Simulation summary

tetragonal ZnBeO₂ [P4₁2₁2, #92] by DFT (r2SCAN) → E_f -2.25 eV per atom
monoclinic MgGa₂Se₄ (magnesium gallium selenide) [C2/m, #12] by r²SCAN+rVV10 → E_f -0.87 eV per atom
Sn5Sb2Te8 [I4/mmm] by DFT (r2SCAN) → E_f -0.18 eV per atom
cubic BaTcO₃ [Pm3̄m, #221] by DFT (r2SCAN) → E_f -2.42 eV per atom
Cs6NaPb5Br18 [P-1] by r²SCAN+rVV10 → E_f -1.48 eV per atom
AlReO4 [C2/m] by r²SCANh → E_f -2.37 eV per atom
orthorhombic Cu₂HgSnTe₄ [Pnma, #62], without spin polarization by r²SCAN+rVV10 → E_f -0.13 eV per atom
tetragonal Cr₂GeO₆ [P4₂/mnm, #136] by DFT (r2SCAN) → E_f -2.03 eV per atom